Crystal; Space group; Case; Theory; Remark; ⁶⁹Ga principal hyperfine coupling constant (smallest in magnitude) [MHz]; ⁶⁹Ga principal hyperfine coupling constant (second largest in magnitude) [MHz]; ⁶⁹Ga A-tensor eigenvalue of largest magnitude [MHz]
wurtzite GaN; P63mc; Sr on Ga's site, charge +1, spin 1, about Cs symmetry, nucleus: Ga with 4 N at 1.92 to 1.96 Å, 1.96 Å from the atom with the most spin, mean of 2 alike; HSE; the isotropic part lacks core polarization; -45.3; -46.8; -47.9